Within r2SCAN, MnWN2 [Pbcm] is found to have a minimum W–N interatomic distance of 2.12 Å and a minimum Mn–N interatomic distance of 2.16 Å.

Within r2SCAN, Eu7Cl2F12 [P-6] is found to have a minimum Eu–F interatomic distance of 2.39 Å and a minimum Eu–Cl interatomic distance of 3.09 Å.

MoRuRhIr [Pmmm] was studied in r2SCAN, where its minimum Mo–Ru interatomic distance equals 2.70 Å and its minimum Rh–Ir interatomic distance equals 2.70 Å.

Within r2SCAN+rVV10, Ag3BrCl2 [Cc] is found to have a minimum Ag–Cl interatomic distance of 2.59 Å and a minimum Ag–Br interatomic distance of 2.72 Å.

Within r2SCAN, Ti4FeGe3 [I4/mcm] is found to have a Fe–Fe nearest-neighbor distance of 2.49 Å, a Ge–Ge nearest-neighbor distance of 2.49 Å, a minimum Fe–Ge interatomic distance of 2.51 Å and a minimum Ti–Ge interatomic distance of 2.64 Å.

Y3Ir2PtZn3 [P-62m] was studied in r2SCAN, where its minimum Pt–Zn interatomic distance equals 2.65 Å, its minimum Ir–Zn interatomic distance equals 2.72 Å and its minimum Y–Ir interatomic distance equals 2.90 Å.

KLiGa2Br8 [R-3] was studied in r2SCAN+rVV10, where its minimum Ga–Br interatomic distance equals 2.33 Å, its minimum Li–Br interatomic distance equals 2.75 Å and its minimum K–Br interatomic distance equals 3.74 Å.

Sr2PdAgAl4 [Amm2] was studied in r2SCAN, where its minimum Pd–Al interatomic distance equals 2.54 Å, its minimum Ag–Al interatomic distance equals 2.62 Å, its minimum Sr–Pd interatomic distance equals 3.12 Å and its minimum Sr–Ag interatomic distance equals 3.17 Å.